Computed values

When a C atom (in C7H6O; bonded to 3 C) of reacted benzaldehyde (inserted into a surface Si-Si bond) on Cl/Si(100)-(2×1) (1 ML, one Cl per dimer atom) (θ = 0.85 nm⁻²) is calculated with r²SCAN on r²SCAN+rVV10 geometries (remark: other products may be lower), the ground-state q_Bader(C) is -0.05 e, the C Bader charge (core-hole state, incl. hole charge) is -1.22 e and the increase in the adsorbate's Bader electron population with the core hole (an overestimate of the charge transfer) is 0.20.
We ran hybrid DFT (HSE06) on BaSn5 (space group P6/mmm) (r2SCAN structure) and found that its ρ₀λ product along a (constant mean free path approximation) is 9.90 ×10⁻¹⁶ Ω m², its ρ₀λ product along c (constant mean free path approximation) is 34.0 ×10⁻¹⁶ Ω m² and its resistivity scaling figure of merit ρλ (constant-λ approximation, from orientation-averaged σ) is 13.0 ×10⁻¹⁶ Ω m².
We ran DFT (r2SCAN) on interfacial Cu in the Ru(0001)/Ti-TiN(111) coincidence interface (Ti-terminated TiN) (solute on an Ru site 1.2 Å from the interface, one per 1.01 nm², 16:13 cell match, 13.9° rotation, TiN strain 0.3% and 0.3%) (remark: not checked against measurements; an idealized interface, with no sites tried inside the TiN) and found that its ΔE_seg (bulk Ru substitutional reference, negative = exothermic segregation) is -0.62 eV.
We ran PBE0-D3(BJ)//ωB97X-D3(BJ) on the gas-phase dissociative ionization e⁻ + Ir(MeCp)(C2H4) → Ir(C2H4) + MeCp⁺ + 2 e⁻ (remark: not checked against measurements; a ground state's spin is unsure) and found that its thermodynamic threshold (T = 0 K) is 11.83 eV.
We ran RPBE on r²SCAN+rVV10 geometries on a wurtzite AlN(0001) capacitor with shorted RhAl(110) electrodes (ferroelectric: 8 cation layers, single domain, electrodes: CsCl-type RhAl strained to the ferroelectric, interfaces: abrupt) (remark: the same calculation in HSE06 missed its lab check; the electrode is strained by up to 6.4%; sensitive to the k-mesh) and found that its electron Schottky barrier height with polarization pointing away from the interface is 2.70 eV, its n-type SBH (polarization into the interface) is 2.55 eV, its hole barrier height for polarization directed away from the interface is 1.63 eV and its hole barrier Φh at the interface with positive bound polarization charge is 1.78 eV.
When the reaction O-H* + Ru(C6H6)(chd) → O-Ru(C6H6)(chd·H)* (Ru(C6H6)(chd) = (benzene)(1,3-cyclohexadiene)ruthenium) on native oxide of tungsten, modeled as amorphous WO3 with 4.1 OH per nm² (supercell area 1.46 nm², p_gas = 10 Pa) is calculated with transition-state theory on rev-vdW-DF2//r²SCAN+rVV10 (remark: this method missed its lab check on sticking probabilities; a lower path may exist; one patch of a glass that a learned potential made; the product can fall back, so it assumes a further step that takes 1 s; the saddle may be that of another motion), the lg(r_net / s⁻¹) per site, competing pathways excluded, T = 150 °C is -5.7, the lg(r_net / s⁻¹) per site, competing pathways excluded, T = 250 °C is -7.6, the lg(r_net / s⁻¹) per site, competing pathways excluded, T = 350 °C is -8.8 and the lg(r_net / s⁻¹) per site, competing pathways excluded, T = 450 °C is -9.7.
When scandium replacing aluminum paired with oxygen replacing nitrogen at the 180-degree domain wall on (11-20) in wurtzite AlN (IDB in the armchair configuration, complex in the +1 charge state occupying (0.333, 0.667, 0) and (0.333, 0.667, -0.5) of the nonpolar parent structure, one every 107 Å² of wall, wall moves with no bowing or kinks allowed) is calculated with r²SCAN on r²SCAN+rVV10 geometries (remark: not checked against measurements; uncorrected for its images' field, which can attract the wall), the easier-direction activation barrier for a domain-wall step across the defect is 1.705 eV, the energy barrier for the domain wall to step through the defect in the harder direction is 1.856 eV, the largest overall uphill energy for the domain wall to get past the defect, easier of the two directions is 2.178 eV and the maximum cumulative energy rise as the domain wall passes the defect, harder direction is 2.411 eV.
When the gas-phase reaction WCl5 + N2H4 → W(NH2NH)Cl4 + HCl is calculated with ωB97X-D3(BJ), the r(W–Cl) of the reacting bond in the first reactant is 2.30 angstrom, the Mayer bond order (MBO) of the reactive W–Cl bond in the first reactant is 1.10, the q(W) (Hirshfeld, reactant 1) is 0.51 e, the H–N bond length (reacting bond, second reactant) is 1.02 angstrom and the MBO of the reacting H–N bond in reactant 2 is 0.99.
When a tungsten substitutional on boron (W_B) in cubic BAs (relaxed off-site W, interstitial–vacancy-like configuration, defect charge -1, excluding scattering by free electrons and holes) is calculated with PBEsol (partly with r²SCAN force constants) + T-matrix and Boltzmann transport (remark: the same calculation in r2SCAN missed its lab check on dopants that give free carriers; rough, as its electronic state depends on the k-points; sensitive to a small gap between the defect's levels), the κph (T = 300 K, n_def = 1 × 10¹⁷ cm⁻³) is 1190 W/mK, the kL (300 K, defect conc. 1e18 cm⁻³) is 830 W/mK, the phonon thermal conductivity at room temperature and a defect density of 1 × 10¹⁹ cm⁻³ is 254 W/mK and the lattice contribution to the thermal conductivity at room temperature with 1 × 10²⁰ defects per cm³ is 65.1 W/mK.
When Ti at a Σ = 7 (0001) twist boundary in hcp Ru (areal solute density 1/1.33 nm⁻²) is calculated with DFT-PBEsol (remark: only its sign in r2SCAN was checked against measurements), the Rice-Wang change in work of separation per solute atom, solute at its most stable site on either fracture surface (negative if embrittling) is -0.18 eV.
When the reaction AlCpI2* → AlCpI* + I* on Al/Sc-terminated Al3Sc(111) is calculated with optB88-vdW//rev-vdW-DF2 (remark: the same calculation in rev-vdW-DF2 missed its lab check), the intrinsic activation energy of the surface step, from the adsorbed reactant is 0.09 eV and the Ea,app (from the gas-phase reactant) is -2.44 eV.
When the reaction O-[C5H15N2Si]* + HfCl4 → O-HfCl3* + [C5H15N2Si]Cl at a full inhibitor layer of tris(dimethylamino)(methyl)silane (bound by SiMe(NMe2)3 + H* → SiC5H15N2* + C2H7N; 1.4 per nm²) on a-SiO2 (4.1 OH/nm²) (supercell area 1.45 nm², p_gas = 10 Pa) is calculated with transition-state theory on HSE06-D3(BJ)//r²SCAN+rVV10 (remark: not checked against measurements; an unconfirmed saddle; one patch of a glass that a learned potential made; other bonds change too; the slab has a lower form; with estimated vibrations), the lg(k/s⁻¹) for the reaction starting from the adsorbed state, 250 °C is -2.4.
We ran HSE06 on r²SCAN geometries on an H atom (neighbours In at 1.77 Å (which has 3 O), Ga at 1.94 Å (4 O); nearest O at 2.30 and 2.65 Å) at an O vacancy holding one H (charge 0; as H on metal; the missing O was bonded to 3 In; nearest metals In at 2.1 Å, In at 2.1 Å, In at 2.2 Å, Zn at 2.9 Å and Ga at 3.5 Å) in amorphous InGaZnO4 cooled from the melt at 3 K/ps (remark: a learned potential made the glass; it may ionize in a larger cell; this form is never the stable one in HSE06) and found that its s-like net spin within the atom's PAW radius is 0.026 electrons.
When an O atom (bonded to 1 In, 1 Ga and 2 Zn; 2.91 Å from the defect) at an O vacancy holding two H (charge +2; as one H on metal and a hydroxyl; the missing O was bonded to 2 In and 1 Ga; nearest metals Ga at 1.8 Å, In at 2.2 Å, In at 2.4 Å, Ga at 3.4 Å and Zn at 3.5 Å) in a-InGaZnO (In:Ga:Zn = 3:1:2) is calculated with LAK on r²SCAN geometries (remark: such values missed their lab check; a learned potential made the glass), the ¹⁷O quadrupole coupling constant (C_Q) is -2.82 MHz.
We ran LAK on r²SCAN geometries on an O atom (bonded to 2 In and 2 Ga; to 1 In and 2 Ga without the defect; 2.42 Å from the defect) at interstitial H (charge -1; as H on metal; nearest metals Ga at 1.7 Å, Ga at 1.8 Å, Ga at 2.3 Å, Ga at 2.8 Å and In at 3.3 Å) in non-crystalline In-Ga oxide of metal composition In:Ga = 1:5 (remark: such values missed their lab check; a learned potential made the glass; usually not the lowest form at this charge) and found that its ¹⁷O quadrupole coupling constant (C_Q) is 2.99 MHz.
We ran r²SCAN + spin-orbit coupling + Boltzmann transport with a constant relaxation time on BaCuAs (space group P63/mmc) (r2SCAN structure) (remark: the same calculation in r2SCAN missed its lab check on Hall coefficients for a constant mean free path; without dispersion, so weakly bound layers or chains may lie too far apart; its Fermi surface is small, so slight doping could change this greatly; it has a gap, or nearly one, in some functional, so may be no metal; the mean Hall coefficient's sign depends on the scattering that is assumed; so anisotropic that a polycrystal's value can lie far from the mean) and found that its low-field Hall coefficient R0 for H ∥ a at T = 295 K is -31.5 ×10⁻¹⁰ m³/C, its initial slope dρ_H/dB of the ordinary Hall resistivity at 295 K for B ∥ c (negative if electron-like) is 384 ×10⁻¹⁰ m³/C and its direction-averaged ordinary low-field Hall coefficient RH at 295 K (negative for electrons) is 107 ×10⁻¹⁰ m³/C.
When the dissociation of adsorbed CH3CH2CH2CH2 into adsorbed CH3CH2CH2CH and H on the Co/Si-terminated CoSi(100) surface is calculated with harmonic transition-state theory on rev-vdW-DF2 (remark: this method missed its lab check on barriers), the log10 k_fwd (s⁻¹) at 200 °C is 7.9, the log10 k_fwd (s⁻¹) at 300 °C is 8.7, the log10 k_fwd (s⁻¹) at 400 °C is 9.3 and the log10 of the reverse rate constant in s⁻¹ at 300 °C, per site at unit coverages is 11.7.
When anion dissociation (BBr2⁻ → BBr⁻ + Br, gas phase) is calculated with ωB97M-V//ωB97X-D3(BJ) (remark: not checked against measurements), the energy change on dissociation at 0 K is 4.18 eV.
When the gas-phase reaction W((CH3)3CN)2(N(CH3)2)2 → W((CH3)3CN)2(CH3NCH2) + HN(CH3)2 is calculated with rev-vdW-DF2//PBE0-D3(BJ) (remark: the same calculation in ωB97M-V missed its lab check on main-group barriers; the saddle lies below the separated products), the activation enthalpy at 298 K (one step) is 167.5 kJ mol⁻¹.
When the reaction [C4H10O3P]H* + Hf(NMe2)4 → [C4H10O3P]Hf(NMe2)3* + HNMe2 (Hf(NMe2)4 = tetrakis(dimethylamido)hafnium) at a full inhibitor layer of butylphosphonic acid (bound by BuPO3H2 + OH* → PC4H10O3* + H2O; 3.3 per nm²) on a-HfO2 (6.7 OH/nm²) (surface cell area 1.19 nm²) is calculated with optB88-vdW//r²SCAN+rVV10 (remark: not checked against measurements; from a constrained structure, not a true saddle; one patch of a glass that a learned potential made; the top may be a constrained point on the way into the layer), the ETS relative to the separated reactants is -0.74 eV.
We ran DFT (r2SCAN) on an In atom (bonded to 5 O; 3.67 Å from the defect) at interstitial H (charge -1; as a hydroxyl; nearest metals In at 2.4 Å, In at 2.5 Å, Ga at 2.9 Å, Ga at 2.9 Å and In at 3.1 Å) in a-InGaZnO (In:Ga:Zn = 4:2:3) (remark: not checked against measurements; a learned potential made the glass; it may ionize in a larger cell; metals trap two of the electrons, and in HSE06 such forms are almost never as stable as charge +1; includes a lasting rearrangement of the glass; without the cell's charged background, about 0.2 eV higher per unit of positive charge; with the core hole its sign may differ) and found that its initial-state In 1s core-level binding energy shift relative to the In average in the defect-free film is -0.01 eV and its defect-induced initial-state shift in the In 1s binding energy of the same atom is 0.07 eV.
When a C atom (bonded to H and 2 O, and to O of the surface) of intact adsorbed HCOOH on bare MgO(100) (coverage 0.71 per nm²) is calculated with r²SCAN+rVV10 (remark: at best metastable, as a reacted form is lower), the d(C–H) is 1.11 angstrom, the shortest C-O bond distance is 1.28 angstrom, the longest C–O bond is 1.50 angstrom, the adsorbate–substrate bond distance d(C–O) is 1.49 angstrom and the z coordinate relative to the highest non-hydrogen atom of the slab without adsorbate is 1.7 angstrom.
We ran transition-state theory on rev-vdW-DF2//r²SCAN+rVV10 on 1-hexyne adsorbed on bare (100) face of TiN (surface cell area 1.16 nm²) (remark: not checked against measurements) and found that its Arrhenius activation energy of molecular desorption at 250 °C is 0.76 eV, its base-10 logarithm of the rate constant for desorption of the intact molecule in s⁻¹ at 150 °C is 9.9, its base-10 logarithm of the rate constant for desorption of the intact molecule in s⁻¹ at 250 °C is 11.7 and its base-10 logarithm of the rate constant for desorption of the intact molecule in s⁻¹ at 350 °C is 12.8.
We ran HISS on interstitial F in a non-crystalline In-Ga-Zn mixed oxide (In:Ga:Zn = 4:1:1 by moles of metal) (site average, EF at the conduction-band edge, referenced to ½F2) (remark: a learned potential made the glass; not checked against measurements) and found that its E^f (q = -1) is -3.61 eV.
We ran HSE06 on r²SCAN geometries on a Zn atom (neighbours O at 1.94, 1.95 and 2.03 Å; H at 1.61 Å; nearest metal Ga at 3.05 Å; 1.61 Å from the defect) at an O vacancy holding one H (charge +1; as H on metal; the missing O was bonded to 2 Ga and 1 Zn; nearest metals Zn at 1.9 Å, Ga at 2.1 Å, Ga at 2.2 Å, Ga at 3.2 Å and Zn at 3.2 Å) in non-crystalline Ga-Zn oxide of metal composition Ga:Zn = 1:1 (remark: such values missed their lab check; a learned potential made the glass) and found that its ⁶⁷Zn NMR quadrupolar coupling parameter C_Q is -18.3 MHz and its EFG tensor asymmetry is 0.81.
When a tungsten substitutional on germanium (W_Ge) in zincblende GeSi (1×10²⁰ neutral defects per cm³, each with 2 unpaired electrons, host modeled as ordered) is calculated with r²SCAN + T-matrix and Boltzmann transport (remark: this method missed its lab check; leaves out scattering by the defect's spin or reorientation; the real, disordered material conducts heat much less well), the lattice thermal conductivity κL at 200 K is 56.0 W/mK, the lattice thermal conductivity κL at 400 K is 33.8 W/mK and the lattice thermal conductivity κL at 600 K is 25.8 W/mK.
We ran r²SCAN+rVV10 on one copper atom adsorbed on a graphene sheet and found that its nearest-neighbour distance to C at the saddle point for the most facile hop is 2.08 angstrom, its adatom height at the transition state of the easiest hop, relative to the clean surface's outermost atom is 2.13 angstrom, its Bader charge in the transition state (TS) of the easiest hop is 0.12 e and its Hirshfeld spin moment (absolute value) of the diffusing adatom at the top of the lowest hopping barrier is 0.77 μB.
When the gas-phase dissociative electron attachment e⁻ + CF3CH2OH → OCH2CF3⁻ + H (parent molecule: 2,2,2-trifluoroethanol) is calculated with r²SCAN-D4//ωB97X-D3(BJ) (remark: not checked against measurements), the thermodynamic threshold (T = 0 K) is 1.91 eV.
We ran rev-vdW-DF2 on the CCHC(O)CHCC adsorbate on Rh(211) and found that its nearest-neighbour C_ads–Rh_surf distance is 1.99 angstrom, its max. C-C bond length (adsorbate) is 1.50 angstrom, its d_max(C-H) within the adsorbate is 1.10 angstrom and its C–O bond distance in the adsorbate is 1.23 angstrom.
When Rh5Si3 (space group Pbam) (r2SCAN structure, axes c < a < b) is calculated with DFT (r2SCAN), the ⟨vF⟩ is 3.03 ×10⁵ m/s.
We ran r²SCAN+rVV10 on the short-circuited Mo(110)/Pca2_1-Hf0.5Zr0.5O2(001)/Mo(110) heterostructure (8 cation planes thick, ordered alloy, bcc Mo strained to fit the film, abrupt single-domain model, polarization counted from cubic fluorite, with 1/2 O added and 1/2 H added for each outermost cation at its top interface, polarized toward the top interface) (remark: not checked against measurements) and found that its film-center-to-bulk ratio of out-of-plane polarization is 98 %.
When the reaction CH3CH2CH2CH2* → CH3CH2CH2CH* + H* on W(110) is calculated with optB88-vdW//rev-vdW-DF2 (remark: the same calculation in rev-vdW-DF2 missed its lab check), the intrinsic activation energy of the surface step, from the adsorbed reactant is 0.48 eV.